DFT (PBEsol) run on Mn3IrRhSe8 in Cm, monoclinic (remark: not the ground state) finished: heat of formation = -0.31 eV atom⁻¹